## YAG garnet, phosphorus incorporated on the yttrium sublattice (P_{Y})
HSE results
remark: a further charge may be stable
highest thermodynamically stable charge state: 2 e
lowest stable defect charge state: 0.00 e

## As2Se3 in C2/m, Cl on Se's site, on the 4i site with 3 As neighbours at a mean 2.62 Å
r2SCAN+rVV10 with HSE06 band edges results
remark: this method missed its lab check
highest thermodynamically stable charge state: 1 e
lowest stable defect charge state: -1 e

## tetragonal germania, silicon incorporated on the oxygen sublattice (Si_{O})
DD-RSH-CAM results
remark: a further charge may be stable
highest thermodynamically stable charge state: 4 e
lowest stable defect charge state: 0.00 e

## zincblende GeSi, iridium incorporated on the germanium sublattice (Ir_{Ge})
r2SCAN with HSE06 band edges results
highest thermodynamically stable charge state: 1 e
lowest stable defect charge state: -1 e

## rutile TiO2 in P42/mnm, Au on Ti's site
HSE results
remark: a further charge may be stable
highest thermodynamically stable charge state: 1 e
lowest stable defect charge state: -3 e

## Bi on W's site in free-standing monolayer 2H-WS2
dielectric-dependent range-separated hybrid r2SCAN results
q_max (stable charge states): 1 e
lowest thermodynamically stable charge state: -2 e

## GeSi3 in #115, chromium interstitial defect (Cr_{i}), ordered alloy
DD-RSH-CAM results
remark: a lower state may be missing; this method missed its lab check
highest thermodynamically stable charge state: 1 e
lowest stable defect charge state: 0.00 e

## wurtzite cadmium sulphide in #186, carbon interstitial defect (C_{i})
HSE results
remark: a lower state may be missing; a charge may not be stable; a further charge may be stable; this method missed its lab check
highest thermodynamically stable charge state: 4 e

## cassiterite (tin dioxide), zinc interstitial defect (Zn_{i})
HSE results
remark: a further charge may be stable; a lower state may be missing; this method missed its lab check
highest thermodynamically stable charge state: 2 e
lowest stable defect charge state: 0.00 e

## zinc-blende GaP in F-43m, interstitial Na
r2SCAN with HSE06 band edges results
remark: a lower state may be missing
highest thermodynamically stable charge state: 1 e
lowest stable defect charge state: 0.00 e

## HZO in #65, phosphorus interstitial defect (P_{i})
DD-RSH-CAM results
remark: a lower state may be missing; a further charge may be stable; this method missed its lab check
highest thermodynamically stable charge state: 5 e
lowest stable defect charge state: -5 e

## monoclinic ZrO2 in P21/c, La on Zr's site
HSE results
remark: not checked against measurements
highest thermodynamically stable charge state: 1 e
lowest stable defect charge state: -1 e

## rhombohedral lithium niobate in #161, hafnium incorporated on the lithium sublattice (Hf_{Li})
r2SCAN with HSE06 band edges results
remark: a further charge may be stable
highest thermodynamically stable charge state: 3 e
lowest stable defect charge state: 2 e

## tetragonal PbTiO3 in P4mm, interstitial Cu
HSE results
remark: a lower state may be missing; a charge may not be stable; a further charge may be stable; this method missed its lab check
highest thermodynamically stable charge state: 3 e

## alpha-As2Te3 in C2/m, Ge on As's site, on the 4i site with 6 Te neighbours at a mean 2.87 Å
DD-RSH-CAM results
remark: a charge may not be stable; this method missed its lab check
highest thermodynamically stable charge state: 1 e

## cubic STO in #221, chromium incorporated on the strontium sublattice (Cr_{Sr})
r2SCAN with HSE06 band edges results
remark: a further charge may be stable; this method missed its lab check
highest thermodynamically stable charge state: 4 e
lowest stable defect charge state: 0.00 e

## boron nitride in #216, arsenic incorporated on the nitrogen sublattice (As_{N})
HSE results
remark: a charge may not be stable
highest thermodynamically stable charge state: 2 e

## gallium nitride, tungsten incorporated on the gallium sublattice (W_{Ga})
r2SCAN with HSE06 band edges results
remark: a further charge may be stable
highest thermodynamically stable charge state: 3 e
lowest stable defect charge state: 0.00 e

## sinoite (disilicon dinitride oxide), chlorine incorporated on the nitrogen sublattice (Cl_{N})
r2SCAN with HSE06 band edges results
highest thermodynamically stable charge state: 2 e
lowest stable defect charge state: -2 e

## beta-silicon carbide, barium incorporated on the carbon sublattice (Ba_{C})
HSE results
remark: a further charge may be stable
highest thermodynamically stable charge state: 4 e
lowest stable defect charge state: 0.00 e

## m-hafnia, tantalum incorporated on the hafnium sublattice (Ta_{Hf})
DD-RSH-CAM results
remark: a further charge may be stable; this method missed its lab check
highest thermodynamically stable charge state: 1 e

## carbon in #227, substitutional titanium dopant (Ti_{C})
DD-RSH-CAM results
remark: this method missed its lab check
highest thermodynamically stable charge state: 1 e
lowest stable defect charge state: -1 e

## B-niobium(V) oxide, arsenic incorporated on the oxygen sublattice (As_{O}), Wyckoff position 8f, coordinated by 2 Nb at 1.94 Å on average
r2SCAN with HSE06 band edges results
remark: a lower state may be missing; a further charge may be stable; this method missed its lab check
highest thermodynamically stable charge state: 5 e
lowest stable defect charge state: -1 e

## 2H-molybdenum disulphide, nickel interstitial defect (Ni_{i})
DD-RSH-CAM results
remark: a lower state may be missing; a further charge may be stable; this method missed its lab check
highest thermodynamically stable charge state: 2 e
lowest stable defect charge state: 0.00 e

## alpha-germanium selenide, carbon incorporated on the selenium sublattice (C_{Se})
HSE results
remark: a further charge may be stable
highest thermodynamically stable charge state: 0.00 e
lowest stable defect charge state: -2 e

## hexagonal lanthana, tantalum interstitial defect (Ta_{i})
r2SCAN with HSE06 band edges results
remark: a lower state may be missing; a further charge may be stable
highest thermodynamically stable charge state: 5 e
lowest stable defect charge state: 0.00 e

## cubic cerium dioxide, silicon incorporated on the cerium sublattice (Si_{Ce})
DD-RSH-CAM results
highest thermodynamically stable charge state: 4 e
lowest stable defect charge state: 0.00 e

## alpha-Ga2O3 in R-3c, interstitial P
r2SCAN with HSE06 band edges results
remark: a lower state may be missing
highest thermodynamically stable charge state: 5 e
lowest stable defect charge state: 0.00 e

## ZnTe in F-43m, Au on Zn's site
HSE results
remark: a further charge may be stable
highest thermodynamically stable charge state: 0.00 e
lowest stable defect charge state: -1 e

## tetragonal BTO, nickel interstitial defect (Ni_{i})
r2SCAN with HSE06 band edges results
remark: the perfect host is probably unstable at 0 K; a lower state may be missing; a further charge may be stable
highest thermodynamically stable charge state: 4 e
lowest stable defect charge state: 0.00 e

## InAl7N8 in #8, titanium incorporated on the indium sublattice (Ti_{In}), ordered alloy
DD-RSH-CAM results
remark: a further charge may be stable; this method missed its lab check
highest thermodynamically stable charge state: 1 e
lowest stable defect charge state: 0.00 e

## α-germanium telluride in #160, yttrium incorporated on the germanium sublattice (Y_{Ge})
DD-RSH-CAM results
remark: a further charge may be stable; this method missed its lab check
highest thermodynamically stable charge state: 1 e
lowest stable defect charge state: 0.00 e